DFT results

silicon-I, complex formed by oxygen at an interstitial site and hydrogen at an interstitial site ($\mathrm{O_{i}}$–$\mathrm{H_{i}}$), charge -1, Cs symmetry, local vibrational mode: the 3rd highest of 5, a bend or wag of H across its bond to Si by r²SCAN (remark: less sure, as it changed much in a smaller cell) => harmonic wavenumber 823 cm-1, harmonic wavenumber (D in place of the defect's H) 593 cm-1
In5Bi3 [I4/mcm] by r²SCAN (remark: without dispersion, so weakly bound layers or chains may lie too far apart) => lattice constant a 8.443 Å, lattice constant c 12.962 Å; vs observed: a = 8.544, c = 12.68 Å (tetragonal)
gaseous InCl(OiPr), name: chloro(isopropoxo)indium by ωB97X-D3(BJ) => Hirshfeld charge on the In atom 0.50 e, Hirshfeld charge on the Cl atom -0.29 e, Hirshfeld charge on the isopropoxo ligand -0.22 e, Hirshfeld spin population on the In atom 0.63, Hirshfeld spin population on the Cl atom 0.14, Hirshfeld spin population on the isopropoxo ligand 0.23
amorphous In-Ga-Zn oxide (In:Ga:Zn = 3:1:2), O atom (bonded to 2 In and 2 Ga; 3.81 Å from the defect) at an O vacancy holding one H (charge +1; as H on metal; the missing O was bonded to 4 In; nearest metals In at 2.1 Å, In at 2.3 Å, In at 2.3 Å, In at 2.5 Å and Ga at 3.5 Å) by r²SCAN (remark: not checked against measurements; a learned potential made the glass; without the cell's charged background, about 0.2 eV higher per unit of positive charge; with the core hole its sign may differ) => initial-state O 1s binding-energy shift (relative to its element's mean in the defect-free film) 0.58 eV, initial-state O 1s binding-energy shift (relative to the same atom without the defect) 0.09 eV
Ru (0001), bare, reaction Hf(NEtMe)4 → C12H31HfN4* + H* (by C-H scission; Hf(NEtMe)4 = tetrakis(ethylmethylamido)hafnium) at a full inhibitor layer of pyridine (bound by pyridine → pyridine*; 2.5 per nm²), 10 Pa gas pressure, 1.57 nm² cell by transition-state theory on rev-vdW-DF2//r²SCAN+rVV10 (remark: not checked against measurements; the inhibitors move aside, over an unknown barrier; with estimated vibrations) => Arrhenius activation energy of the reaction from the adsorbed state (250 °C) 0.24 eV, log10 of the rate constant of the reaction from the adsorbed state in s⁻¹ (250 °C) 7.5, log10 of the reverse rate constant in s⁻¹ (250 °C) 8.8, log10 of the reaction probability per collision (250 °C) -12.5
InGaZnO$_4$ (amorphous, quench rate = 270 K/ps), O atom (bonded to 1 In and 2 Ga; 3.44 Å from the defect) at an O vacancy holding one H (charge +1; as H on metal; the missing O was bonded to 1 Ga and 3 Zn; nearest metals Ga at 1.8 Å, Zn at 2.1 Å, Zn at 2.3 Å, Zn at 2.8 Å and Zn at 2.9 Å) by r²SCAN (remark: not checked against measurements; a learned potential made the glass; without the cell's charged background, about 0.2 eV higher per unit of positive charge; with the core hole its sign may differ) => initial-state O 1s binding-energy shift (relative to its element's mean in the defect-free film) -0.34 eV, initial-state O 1s binding-energy shift (relative to the same atom without the defect) 0.03 eV
Ag_5/β-Si$_3$N$_4$(0001) (bare surface), unreacted adsorbed state by r²SCAN+rVV10 (remark: this method missed its lab check; the surface is metastable, as it has a lower form; the flat form isn't level) => energy of the heaped or upright form less the flat-lying form 0.08 eV
tetragonal P42/nmc phase of ZrO$_2$ with Gd (6.25% of cation sites) and Ce (3.12% of cation sites), charge-balanced by vacancies on 1.56% of the O sublattice, zero pressure, one Zr$_{29}$Gd$_2$CeO$_{63}$ SQS by GGA-PBEsol (remark: not checked against measurements) => shortest edge of the pseudocubic cell 5.104 Å, middle edge of the pseudocubic cell 5.116 Å, longest edge of the pseudocubic cell 5.163 Å
hydroxylated α-cristobalite SiO$_2$(101) with 4.9 single silanols per nm², reaction O-SiMe2(NMe2)* → O-SiHMe2* + MeN=CH2 (β-hydride elimination; following O-H* + SiMe2(NMe2)2 → O-SiMe2(NMe2)* + HNMe2; the grafted Si is bonded to one O of the surface), 1.63 nm² surface cell by transition-state theory on RPBE//r²SCAN+rVV10 (remark: not checked against measurements) => log10 of the rate constant of crossing the barrier in s⁻¹ (100 °C) -30.8, log10 of the rate constant of crossing the barrier in s⁻¹ (200 °C) -21.3, log10 of the rate constant of crossing the barrier in s⁻¹ (300 °C) -15.2, log10 of the rate constant of crossing the barrier in s⁻¹ (400 °C) -10.9
a shorted capacitor of wurtzite AlN (0001) between Ag(110) electrodes, 8 cation planes thick, fcc Ag strained to fit the film, abrupt single-domain model, at the interface that the polarization points toward by r²SCAN+rVV10 (remark: not checked against measurements; the electrode is strained by up to 7.0%; an electrode reconstructed) => distance from the film's outermost cations to the electrode's first plane 2.38 Å, buckling of the electrode's first plane 0.12 Å, Bader charge of the nearer half of the electrode -4.64 e/nm², mean Bader charge of the film's outermost N -2.39 e, greatest height of the film's N beyond its outermost cations -0.59 Å
ZB gallium(III) arsenide, complex formed by a missing gallium atom and a boron-on-gallium substitution ($\mathrm{v_{Ga}}$–$\mathrm{B_{Ga}}$), charge state -3 by r²SCAN => Bader charge of As (one atom 1.0 Å from the defect's centre) -0.39 e, Bader charge of As (mean over 3 atoms 2.9 Å from the defect's centre) -0.53 e, Bader charge of As (one atom 3.0 Å from the defect's centre) -0.51 e, Bader charge of Ga (mean over 2 atoms 3.2 Å from the defect's centre) 0.63 e, Bader charge of Ga (mean over 2 atoms 3.3 Å from the defect's centre) 0.62 e, Bader charge of As (mean over 2 atoms 4.0 Å from the defect's centre) -0.53 e
reaction Pt(C$_2$H$_4$)(CO)$_3$(g) + e⁻ → Pt(CO)$_3$(g) + C$_2$H$_4$⁺(g) + 2e⁻ by r²SCAN-D4//ωB97X-D3(BJ) (remark: not checked against measurements) => thermochemical threshold energy at 0 K 10.60 eV
La6Ge3I5 [C2/m], r2SCAN structure, axes b < c < a by r²SCAN with spin–orbit coupling (remark: without dispersion, so weakly bound layers or chains may lie too far apart) => mean Fermi velocity 4.30 ×10⁵ m/s
hydroxylated m-HfO$_2$(-111) slab with 2.3 singly coordinated and 2.3 bridge-bonded OH groups per nm² of surface, Si atom (bonded to 4 F, and to 2 O of the surface) of intact adsorbed SiF4, adsorbed at an areal density of 0.76/nm² by r²SCAN ΔSCF on r²SCAN+rVV10 geometries (remark: its lab check passed, but had no case like this) => core-level Si 2p3/2 binding energy (from the vacuum level of the adsorbate-free surface, calibrated to one measured line) 108.45 eV
Si in place of one Cu atom 5.4 Å below the Cu(100) surface by r²SCAN+rVV10 on rescaled rev-vdW-DF2 geometries (remark: the same calculation in rev-vdW-DF2 missed its lab check on pure metals) => substitution energy (Si taken from solid Si, Cu returned to solid Cu) -0.34 eV
Si-terminated (112) slab of tetragonal WSi$_2$ with Ta substituted at one Si site 2.5 Å below the surface by rev-vdW-DF2 => height of Ta above the clean surface's top atoms -2.42 Å, displacement of Ta from the lattice site 0.13 Å, distance from Ta to the nearest Si 2.65 Å, distance from Ta to the nearest W 2.66 Å, Bader charge of Ta 0.88 e, largest displacement of a host atom 0.49 Å